First-principles data

| crystal | symmetry | method | V/N [Å³/atom] |
|---|---|---|---|
| monoclinic GaAl3As2Sb2 | Pm | DFT-r2SCAN | 26 |
| Cr8N | P42/mnm | SevenNet-l3i5 (machine-learned potential) | 11 |
| orthorhombic ordered Cs0.5Li0.5I | Immm | DFT-r2SCAN | 43 |
| monoclinic MgPdAuZn5 | C2/m | DFT-r2SCAN | 15 |
| tetragonal Pd3PtNi4Sn8 | I4mm | PET-OMat-S (machine-learned potential) | 18 |
| orthorhombic Si2Te | Cmcm | rVV10 | 26 |
| tetragonal GdYNb2O8 | I-4m2 | SevenNet-0 (machine-learned potential) | 15 |
| rock-salt cerium monoantimonide | - | DFT-PBEsol | 31 |